First-principles data

crystal  symmetry  case  functional  substitution energy [eV]
LaScRhSi2  I-4m2, no. 119  Sn incorporated on the Si sublattice (Sn_{Si}), 1 in every 10 substituted  HSE  0.6
Sc3Pt2Al  C2/m, no. 12  Ga incorporated on the Al sublattice (Ga_{Al}), 1 in every 6 substituted  HSE  -0.2